DFT results

At the HSE level, Hf_Zr–Cl_O in baddeleyite (zirconia) (charge 0, spin 1/2, on the O site with 3 Zr at a mean 2.09 Å, about C1 symmetry, nucleus: Zr with 6 O at 2.10 to 2.27 Å and 1 Cl at 2.44 Å, with the most spin) (remark: hardly checked against measurements for such a metal; much of the isotropic part may be the PAW potential's error; the isotropic part is numerically unsure by about 3 MHz; the orbital term is left out, and may be large; the isotropic part lacks core polarization) shows a smallest-magnitude principal value of the ⁹¹Zr hyperfine tensor of 40.2 MHz, an intermediate-magnitude principal value of the ⁹¹Zr hyperfine tensor of 61.8 MHz and a ⁹¹Zr principal hyperfine coupling constant of largest magnitude of 82.4 MHz.

According to HSE, W on Hf's site next to a vacancy of Zr in HfZrO4 in Pc (polar orthorhombic phase, Hf and Zr in alternate (001) planes, charge -1, spin 1/2, about C1 symmetry, nucleus: Zr with 7 O at 2.00 to 2.29 Å, 2.13 Å from the atom with the most spin) (remark: this charge is never the stable one; the isotropic part is numerically unsure by about 3 MHz; the isotropic part lacks core polarization) has a smallest-magnitude principal value of the ⁹¹Zr hyperfine tensor of 8.44 MHz, an intermediate-magnitude principal value of the ⁹¹Zr hyperfine tensor of 11.9 MHz and a ⁹¹Zr principal hyperfine coupling constant of largest magnitude of 12.3 MHz.